Computed values

When a neutral aluminum-on-gallium antisite defect (Al_Ga) (4-fold site) in Al4Ga3AuBa2 (P-4m2, #115) (30-atom supercell, referenced to the pure elements) is calculated with PBEsol, the formation energy E_f is 0.24 eV. When a neutral vacancy on the indium sublattice (V_In) (4-fold site) in ordered SrAg2In1.5Al0.5 (P-4m2, #115) (30-atom supercell, referenced to the pure elements) is calculated with optB88-vdW (remark: doubtful: it includes the strain energy of another functional's geometry), the formation energy E_f is 0.60 eV. We ran LDA on a neutral vacancy on the lanthanum sublattice (V_La) (next to 2 As and 4 Se) in La8As3Se5 (R-3m, #166) (32-atom supercell, referenced to the pure elements) (remark: doubtful: it includes the strain energy of another functional's geometry) and found that its formation energy E_f is 3.25 eV. When neutral interstitial phosphorus (P_i) in GaIn2P3 (P2_1, #4) (24-atom supercell, referenced to the pure elements) is calculated with r2SCAN, the formation energy E_f is 3.28 eV. When neutral interstitial oxygen (O_i) in Ti2ZrCaO7 (C2, #5) (33-atom supercell, referenced to the pure elements) is calculated with SevenNet-l3i5 (machine-learned potential), the formation energy E_f is 1.02 eV. When a neutral tungsten-on-niobium antisite defect (W_Nb) in W3Nb (P4_2/mmc, #131) (Nb-rich environment, 32 atoms per supercell) is calculated with r2SCAN, the formation energy E_f is 0.02 eV. When neutral interstitial indium (In_i) in ordered In0.375Ga0.5Al0.125N (R3m, #160) (48-atom supercell, referenced to the pure elements) is calculated with BEEF-vdW (remark: doubtful: it includes the strain energy of another functional's geometry), the formation energy E_f is 6.06 eV. When neutral interstitial oxygen (O_i) in Pd2LaBaAs2 (P-3m1, #164) (24-atom supercell, referenced to the pure elements) is calculated with BLYP (remark: doubtful: it includes the strain energy of another functional's geometry), the formation energy E_f is -2.39 eV. When a neutral vacancy on the tellurium sublattice (V_Te) (site 1 of 2) in Mo6BaTe6 (P-6, #174) (26-atom supercell, referenced to the pure elements) is calculated with HSE06 (remark: doubtful: it includes the strain energy of another functional's geometry), the formation energy E_f is 2.54 eV. When a neutral vacancy on the silver sublattice (V_Ag) in RhAg2SrF8 (P2/m, #10) (36-atom supercell, referenced to the pure elements) is calculated with SevenNet-l3i5 (machine-learned potential) (remark: doubtful: it relaxed to a cell whose proportions differ from the given one's by over 8%), the formation energy E_f is 1.26 eV. When neutral interstitial nitrogen (N_i) in Al2AgTi (I-4m2, #119) (36-atom supercell, referenced to the pure elements) is calculated with r2SCAN, the formation energy E_f is -1.74 eV. When a neutral vacancy on the titanium sublattice (V_Ti) in PdTiZr (P4/mmm, #123) (54-atom supercell, referenced to the pure elements) is calculated with LDA (remark: doubtful: it includes the strain energy of another functional's geometry), the formation energy E_f is 3.07 eV.